Computed values

Crystal & Symmetry & observed & Method & Remark & Formation enthalpy [eV atom⁻¹] \\
\hline
InAl3AsSb3 & R3m & - & DFT-PBE & - & -0.18 \\
Sc-Cu compound ScCu$_{2}$ & No. 139 & - & DFT (LDA) & doubtful: it includes the strain energy of another functional's geometry & -0.27 \\
PtCu5 & R-3m & - & MACE-MPA-0 (machine-learned potential) & - & 0.33 \\
ZnIn6SnN8 & P3m1 & - & DFT (LDA) & doubtful: it includes the strain energy of another functional's geometry & -0.31 \\
SnCdSeTe & Pm & - & rev-vdW-DF2 & - & -0.37 \\
NbRh & Pmma & - & DFT-r2SCAN & - & -0.43 \\
aluminum germanide Al$_{3}$Ge$_{2}$ & No. 127 & - & MS2 & doubtful: it includes the strain energy of another functional's geometry & 0.14 \\
ordered Hf$_{0.25}$Zr$_{0.75}$Se$_{2}$ & No. 115 & - & WC & doubtful: it includes the strain energy of another functional's geometry & -1.09 \\
indium gallium oxide InGaO$_{3}$ & No. 155 & - & DFT-PBEsol & - & -1.73 \\
PdPt$_{3}$GeSi$_{3}$ & No. 6 & - & vdW-DF2 & - & -0.37 \\
post-perovskite magnesium metagermanate & No. 63 & MgGeO3 (phase not stated): formation enthalpy = -1208.3 kJ/mol (298 K) & DFT-PBEsol & - & -2.12 \\
hafnium niobium sulfide HfNbS$_{4}$ & No. 115 & - & DFT-PBE & - & -1.00 \\
BiSb3Se6 & R3m & - & PBE+D3(BJ) & - & -0.30 \\
ordered Ta$_{0.5}$Nb$_{0.5}$N & No. 156 & - & r2SCAN+rVV10 & doubtful: it includes the strain energy of another functional's geometry & -0.99 \\
Hg3Te2S & P-3m1 & - & DFT (LDA) & doubtful: it includes the strain energy of another functional's geometry & -0.08 \\
barium zinc nitride Ba$_{2}$ZnN$_{2}$ & No. 139 & - & DFT (LDA) & doubtful: it includes the strain energy of another functional's geometry & -0.68 \\